DFT results

Calculations on LiPt2In (space group I4/mmm, tetragonal) with DFT-r2SCAN yield a volume per atom of 15.5 Å³/atom. Calculations on Bi3Se4Br (space group C2/m) with r²SCAN+rVV10 yield a volume per atom of 28.8 Å³/atom.